Computed values

- gas-phase dissociative ionization e⁻ + Rh(acac)(chd) → Rh(acac) + chd⁺ + 2 e⁻, acac: acetylacetonato, chd: 1,3-cyclohexadiene: ωB97M-V//ωB97X-D3(BJ) (remark: not checked against measurements; a ground state's spin is unsure; spin-contaminated) thermodynamic threshold (T = 0 K) 10.87 eV
- electron ionization of gaseous Si2HCl5 with neutral loss of SiCl3 to leave SiHCl2⁺ and 2 free electrons, parent molecule: pentachlorodisilane: B2GP-PLYP-D3(BJ)//ωB97X-D3(BJ) (remark: not checked against measurements) thermodynamic threshold (T = 0 K) 11.02 eV
- gas-phase dissociative ionization e⁻ + SiMeCl → SiMe + Cl⁺ + 2 e⁻: CCSD(T)//ωB97X-D3(BJ) (remark: not checked against measurements) thermodynamic threshold (T = 0 K) 17.40 eV
- gas-phase dissociative ionization e⁻ + BMe(NH2)2 → BMe(NH2) + NH2⁺ + 2 e⁻: B2GP-PLYP-D3(BJ)//ωB97X-D3(BJ) (remark: not checked against measurements) thermodynamic threshold (T = 0 K) 16.47 eV
- gas-phase BH⁺ production via e⁻ + BH(CO) → BH⁺ + CO + 2e⁻: PBE0-D3(BJ)//ωB97X-D3(BJ) (remark: not checked against measurements) thermodynamic threshold (T = 0 K) 12.13 eV
- gas-phase dissociative electron attachment e⁻ + InCl(OEt) → In(OEt)⁻ + Cl: B2GP-PLYP-D3(BJ)//ωB97X-D3(BJ) (remark: not checked against measurements) thermodynamic threshold (T = 0 K) 1.81 eV
- gas-phase dissociative electron attachment e⁻ + InMe3(SMe2) → InMe2(SMe2) + CH3⁻: ωB97M-V//ωB97X-D3(BJ) (remark: not checked against measurements) thermodynamic threshold (T = 0 K) 2.79 eV
- gas-phase dissociative electron attachment e⁻ + TaCl5(NMe3) → TaCl5⁻ + NMe3: B2GP-PLYP-D3(BJ)//ωB97X-D3(BJ) (remark: not checked against measurements) thermodynamic threshold (T = 0 K) -1.25 eV
- gas-phase dissociative attachment (e + HfCl(OH) → OH⁻ + HfCl): B2GP-PLYP-D3(BJ)//ωB97X-D3(BJ) (remark: not checked against measurements; the spin-orbit correction may lower a closed shell slightly too much; spin-contaminated) thermodynamic threshold (T = 0 K) 4.10 eV
- gas-phase ion-pair formation e⁻ + Pt(MeCp)Me2 → PtMe2⁺ + MeCp⁻ + e⁻: PBE0-D3(BJ)//ωB97X-D3(BJ) (remark: not checked against measurements) thermodynamic threshold (T = 0 K) 9.05 eV
- gas-phase dissociative ionization e⁻ + triaz → (CH3)2CHNNNC(CH3)2⁺ + H + 2 e⁻, parent molecule: the neutral radical of the 1,3-diisopropyltriazenido ligand: r2SCAN-D4//ωB97X-D3(BJ) (remark: not checked against measurements) thermodynamic threshold (T = 0 K) 9.19 eV
- the gas-phase ion-pair formation e⁻ + SnH2(py) → SnH2⁻ + pyridine⁺ + e⁻, py: pyridine: r2SCAN-D4//ωB97X-D3(BJ) (remark: not checked against measurements) thermodynamic threshold (T = 0 K) 8.48 eV
- electron ionization of gaseous InF2(NH2) with neutral loss of InF2 to leave NH2⁺ and 2 free electrons: CCSD(T)//ωB97X-D3(BJ) (remark: not checked against measurements) thermodynamic threshold (T = 0 K) 14.08 eV
- electron-impact ion-pair formation from gas-phase SiH3(OH) giving SiH2(OH)⁺ and H⁻: ωB97M-V//ωB97X-D3(BJ) (remark: not checked against measurements) thermodynamic threshold (T = 0 K) 10.36 eV
- electron ionization of gaseous SiH2(NCO) with neutral loss of SiH2 to leave NCO⁺ and 2 free electrons: ωB97M-V//ωB97X-D3(BJ) (remark: not checked against measurements) thermodynamic threshold (T = 0 K) 15.54 eV
- gas-phase dissociative electron attachment e⁻ + GeH2(NMe3) → GeH(NMe3)⁻ (as loosely held pieces) + H: B2GP-PLYP-D3(BJ)//ωB97X-D3(BJ) (remark: not checked against measurements) thermodynamic threshold (T = 0 K) 2.85 eV